Simulation summary

With r2SCAN meta-GGA, we obtain for BaInSn (space group Imm2) an electrons per atom (filled shells, Ba 5p) of 6.0, a band centre from the Fermi level (filled shells, Ba 5p) of -14.23 eV, an electrons per atom (filled shells, In 5s) of 1.3, a band centre from the Fermi level (filled shells, In 5s) of -5.94 eV, an electrons per atom (filled shells, In 5p) of 2.3 and a band centre from the Fermi level (filled shells, In 5p) of -2.96 eV.

Calculations on Cs3SrCu2(SCN)7 (space group I-42m) with r2SCAN meta-GGA yield an electrons per atom (filled shells, Cs 5p) of 6.0, a band centre from the valence band top (filled shells, Cs 5p) of -8.20 eV, an electrons per atom (filled shells, Cu 3d) of 9.8, a band centre from the valence band top (filled shells, Cu 3d) of -1.15 eV, an electrons per atom (filled shells, C 2p) of 2.2 and a band centre from the valence band top (filled shells, C 2p) of -4.91 eV.